{"compound": "CdSnAsP", "space_group": "I212121", "method": "DFT (LDA)", "remark": "doubtful: it includes the strain energy of another functional's geometry", "E_mix (ref. CdSnP₂ and CdSnAs₂, both I4̄2d) [meV atom⁻¹]": 3.931}